Calculated properties

Ti6CN2O3 in P-1, No. 2
functional: r2SCAN
a: 3.014 angstrom
b lattice parameter: 6.069 angstrom
unit cell dimension c: 6.780 angstrom